Simulation summary

HSE06 predicts that the silicon-yttrium pair (SiLa–YLa) in hexagonal La2O3 (charge 0, spin 1/2, about Cs symmetry, nucleus: La with 7 O at 2.35 to 2.76 Å, 3.98 Å from the atom with the most spin, mean of 2 alike) (remark: this charge is never the stable one; the isotropic part lacks core polarization) has a smallest-magnitude principal value of the ¹³⁹La hyperfine tensor of 24.4 MHz, a principal ¹³⁹La hyperfine coupling of second-largest magnitude of 25.4 MHz and a largest-magnitude principal value of the ¹³⁹La hyperfine tensor of 26.0 MHz.